First-principles data

At the r²SCAN level, the (210) surface of NaBaTiTaO6 (F-43m) shows a surface energy of 1.3 J/m2.
At the r²SCAN+D4 level, the ZnSiO2(OH)2(010) surface (C2) (remark: may be polar) shows a surface energy of 0.8 J/m2.
According to r²SCAN, the Ba2Zr2TiO8(100) surface (Cm) has a surface energy of 1.1 J/m2.
According to r²SCAN, a (100) slab of SmAlO3 (samarium orthoaluminate) (Pnma) has a surface energy of 1.7 J/m2.
According to GGA-PBEsol, the La3CTe(102) surface (Pnma) has a surface energy of 0.7 J/m2.
According to r²SCAN, the Bi2TiO5(001) surface (P2_1) has a surface energy of 0.4 J/m2.
According to r²SCAN, the (110) surface of V2TcFe (Fm-3m) has a surface energy of 2.7 J/m2.
According to r²SCAN+rVV10, the Zn4GeTe5(10-10) surface (P3m1) has a surface energy of 0.6 J/m2.